tantalum nitride (space group P-6m2, No. 187), Ta lattice sites left vacant at random, 5.9 per 100 lattice sites, or 12% of the Ta sites; DFT-PBEsol; density of states at the Fermi level 0.21 states/(eV atom)
ruthenium aluminide (space group Pm-3m, No. 221), suspended (111)-oriented film, 0.78 nm in thickness,, 9 atomic layers, both faces Al-terminated, with 6.5 Cl atoms/nm² adsorbed in an ordered layer on the top face; PBEsol on rescaled r²SCAN geometries; density of states at the Fermi level (per atom of the conductor) 0.558 states/(eV atom)
copper (space group Fm-3m, No. 225), free-standing [111] NW (diameter 0.48 nm), 10 atoms per repeat; RPBE on rescaled r²SCAN geometries (remark: partly reconstructed from the ideal cut); density of states at the Fermi level 0.270 states/(eV atom)
tungsten (space group Im-3m, No. 229), suspended (110)-oriented film, 0.67 nm in thickness,, 3 atomic layers; PBEsol on rescaled r²SCAN geometries; density of states at the Fermi level 0.921 states/(eV atom)